compound, symmetry, system, theory, average effective mass of holes with the HSE06 hybrid functional [m₀]
NaCa2Y2AsS4, C2/m, carriers: holes, "HSE06 with spin-orbit coupling where it matters, averaged at 300 K, over all directions", 0.45
WMoN4, P-6m2, -, "HSE06 with spin-orbit coupling where it matters, averaged at 300 K, over all directions", 0.40
layered LiRhO2, R-3m, -, "HSE06 with spin-orbit coupling where it matters, averaged at 300 K, over all directions", 3.05
ZrNH, P21/m, -, "HSE06 with spin-orbit coupling where it matters, averaged at 300 K, over all directions", 0.45
Sr5Sb2O2, Ima2, -, "HSE06 with spin-orbit coupling where it matters, averaged at 300 K, over all directions", 0.37
MgGa2N2 (magnesium gallium nitride), P3m1, -, "HSE06 with spin-orbit coupling where it matters, averaged at 300 K, over all directions", 0.83
LaZnSbO, P4/nmm, carriers: both, "HSE06 with spin-orbit coupling where it matters, averaged at 300 K, over all directions", 0.34
Y3AsN4, R3m, -, "HSE06 with spin-orbit coupling where it matters, averaged at 300 K, over all directions", 0.59
CdGe2I6, R-3, carriers: holes, "HSE06 with spin-orbit coupling where it matters, averaged at 300 K, over all directions", 1.70
Cd(ClO4)2, P-3m1, -, "HSE06 with spin-orbit coupling where it matters, averaged at 300 K, over all directions", 10.10
ZrSeS2, P21/m, carriers: holes, "HSE06 with spin-orbit coupling where it matters, averaged at 300 K, over all directions", 0.48